Calculated properties

When W at the Σ7 (21-30) symmetric tilt boundary about [0001] in hcp Ru (substitutional (Ru replaced), solute loading 3.28 atoms per nm²) is calculated with DFT-r2SCAN, the nearest-neighbour W–Ru spacing (minimum) is 2.61 Å, the net atomic charge of the W solute from Bader analysis is 0.85 e and the GB expansion along the plane normal, referenced to the clean GB is 0.04 Å.